DFT results

crystal; symmetry; system; theory; remark; result
Pb2NbZrO6; P4/mmm; -; DFT-LDA; -; electronic density of states near the Fermi level (within about 0.2 eV) 0.373 states/eV per atom
Fe3CoPt4; C2/m; +1% uniaxial strain along [001], other dimensions held; GGA-PBE; -; "electronic density of states near the Fermi level (within about 0.2 eV) 0.643 states/eV per atom; degree of spin polarisation around EF -41.25 %; largest on-site spin moment 3.036 Bohr magnetons; ΔE vs. the undeformed cell 1.397 meV/atom; uniaxial normal stress (compression negative) 3.350 GPa"
ZrTiSi4; Amm2; -; DFT-LDA; -; electronic density of states near the Fermi level (within about 0.2 eV) 0.228 states/eV per atom
hexagonal GeTi; P6_3/mmc; started as P63/mmc; WC; -; "electronic density of states near the Fermi level (within about 0.2 eV) 0.262 states/eV per atom; Fermi velocity averaged over the Fermi surface 3.351 10⁵ m/s"
tetragonal HfSe4Sn; P4/mmm; at 1 GPa; DFT-LDA; -; electronic density of states near the Fermi level (within about 0.2 eV) 0.587 states/eV per atom
tetragonal CeRu2Si2; I4/mmm; -; GGA-PBE; doubtful; electronic density of states near the Fermi level (within about 0.2 eV) 1.126 states/eV per atom
monoclinic NiPt2Zn; C2/m; on the lattice of Pt2NiCd; DFT-LDA; -; "electronic density of states near the Fermi level (within about 0.2 eV) 0.973 states/eV per atom; Fermi velocity averaged over the Fermi surface 3.408 10⁵ m/s; degree of spin polarisation around EF -16.70 %; largest on-site spin moment 0.152 Bohr magnetons"
hexagonal CLi6Se; P-6m2; -; DFT-LDA; -; electronic density of states near the Fermi level (within about 0.2 eV) 0.101 states/eV per atom